formula & symmetry & case & method & strain energy per atom [meV/atom] & direction-averaged in-plane stress σ_ip (positive for tension) [GPa] \\
\hline
w-AlN & - & ε_biax = -0.8% in the (10-10) plane & PET-MAD-S 1.6 (machine-learned potential) & 1.670 & -3.261 \\
Zn3CaO4 & Amm2 & ε_biax = +1% in the (010) plane & MACE-MPA-0+D3(BJ) (machine-learned potential) & 1.485 & 1.707 \\